Computed values

r2SCAN gives H interstitial in 2:1:1 (In:Ga:Zn) amorphous In-Ga-Zn oxide (charge -1, with H bonded to Ga at 1.61 Å, and 2.53 Å from the nearest O) (remark: a learned potential made the glass; this method's wavenumbers just missed their lab check) a highest harmonic wavenumber of H of 1748 cm-1 and a Bader charge of H of -0.46 e.

r2SCAN+rVV10 predicts that fluorinated monoclinic HfO$_{2}$(001), with 7.6 bridging F per nm², after replacing 1.9 O per nm² by 2 F each (1.05 nm² cell) (remark: the starting surface has a lower form) has a mean Bader charge before the modification (surface Hf bonded to 1 F of the added atoms) of 2.76 e, a mean Bader charge after the modification (surface Hf bonded to 1 F of the added atoms) of 2.81 e, a mean length of the intact back bonds to F, O before the modification (surface Hf bonded to 1 F of the added atoms) of 2.167 Å and a mean length of the intact back bonds to F, O after the modification (surface Hf bonded to 1 F of the added atoms) of 2.112 Å.

r2SCAN predicts that interstitial B in amorphous Ta$_{36}$Si$_{14}$N$_{50}$ (relaxed from the largest voids, mean over sites) (remark: a learned potential made the glass) has a Bader charge of B (at rest) of 0.72 e, a Bader volume of B (at rest) of 6.8 Å³, a magnetic moment of B (at rest) of 0.0 μB and a distance from B to its nearest atom (at rest) of 1.45 Å.

ωB97M-V//ωB97X-D3(BJ) predicts that gaseous CoCl2(OH) (name: dichloro(hydroxo)cobalt) has a Co 3d share of the extra electron's orbital in the relaxed anion of 91 %, a Cl 3p share of the extra electron's orbital in the relaxed anion of 5 % and a root-mean-square radius of the extra electron's orbital in the relaxed anion of 1.0 Å.